PBEsol run on LuWO4 (space group P2/c), +2.4% biaxial strain in the (010) plane (remark: without LO-TO splitting) finished: highest-frequency Γ mode without LO–TO splitting = 798 cm-1